DFT results

formula; space group; case; functional; result
Cu3Au-type Ni3Mn; -; ε_biax = +1.6% in the (001) plane, all other strains zero; MACE-MPA-0 (machine-learned potential); lowest zone-center optical phonon frequency (negative if imaginary) 180.0 1/cm
In2GaBP4; Pm, #6; -; r²SCAN; calculated energy band gap 0.74 eV
Hf-Zr-Ni compound HfZr2Ni; P4/mmm, #123; -; HSE; volume per atom 19.4 A^3/atom
ordered Ga2Si0.5Ge0.5Se; I-4, #82; -; r²SCAN; "orientationally averaged effective hole mass (harmonic average) 0.172 m_e; highest Gamma-point phonon wavenumber of the calculated cell 395.1 1/cm; ΔH_mix relative to Ga2SiSe (I-42d) and Ga2GeSe (I-42d) 0.336 meV/atom"